Simulation summary

Ge2 Si5 Sn7 (Imm2); r²SCAN; density of states within about 0.4 eV of the Fermi level 0.097 states/eV per atom
fluorite-type PuH₂, V(H)⁰, calculated in a cell of 24 atoms; HSE (remark: not the ground state); density of states within about 0.4 eV of the Fermi level 0.587 states/eV per atom; spin polarisation near the Fermi level 81.58 %; net spin moment of the cell 47.56 μB; largest spin moment on one atom 4.589 μB
α-cristobalite SiO2 (P41212), H substituting for O, 1 in 32; TM; net spin moment of the cell 1 μB; largest spin moment on one atom 0.280 μB
(010) Cs1 In2 O2 Rb1 surface (Cm), 7.1 Å slab; optB86b-vdW (remark: doubtful: the cells may differ in a second way, such as a distortion that only some of them made, so their differences needn't come from the stated change); electron affinity 2.4 eV
YNiAl3 (Pnma); GGA-PBEsol; volume 17 Å³ per atom
Nb1 Re1 S2 Te2 (Imm2), Te(S)⁰ (next to 1 Nb and 2 Re), calculated in a cell of 36 atoms; GGA-PBEsol; density of states within about 0.4 eV of the Fermi level 0.538 states/eV per atom
(0001) Ag8 Cu1 surface (R3̄), 6.9 Å slab; r²SCAN (remark: doubtful); work function 4.4 eV
Co6 Pd1 Pt1 Ti8 (P2/m); HSE; density of states within about 0.4 eV of the Fermi level 0.496 states/eV per atom; spin polarisation near the Fermi level 21.21 %; largest spin moment on one atom 1.802 μB
Au2Cu3 (R-3m), (0001) surface, 7.1 Å film; PET-MAD-S 1.6 (machine-learned potential); surface energy 1.3 J/m² [expt.: Cu0.6Au0.4 (alloy): mean surface energy = 0.93 J/m² (1123 K)]
Hf3 S3 Se7 Ta2 (P3m1), I(Se) (site 4 of 7), 1 out of 21; r2SCAN+D3(BJ); density of states within about 0.4 eV of the Fermi level 0.353 states/eV per atom
(100) Co1 Pt8 surface (I4/mmm), 4.1 Å slab; PBEsol+SOC (remark: doubtful); net moment 0.5 μB per atom
(101̄0) Ti5 Zr1 surface (P6̄2m), 4.4 Å slab; r²SCAN; mean distance to the nearest neighbour 2.796 Å; distance between the film's outermost nuclei 2.807 Å; shortest distance between two atoms 2.784 Å
ZrNbAlC (P63mc), Ta substituting for Nb, 1 in 8; rev-vdW-DF2; density of states within about 0.4 eV of the Fermi level 0.355 states/eV per atom
Bi4 Sb2 Se3 Te6 (P3m1), Bi(Sb)⁰ (next to 3 Se and 3 Te), 60-site supercell, all Δμ = 0 relative to the elemental phases; vdW-DF-cx (remark: doubtful: it includes the strain energy of another functional's geometry); defect formation energy -0.3 eV
Ag7Cu (Cmmm); EAM (force field); volume 16 Å³ per atom
H3 Pu1 (P3̄m1); EV93; density of states within about 0.4 eV of the Fermi level 0.747 states/eV per atom; largest spin moment on one atom 4.868 μB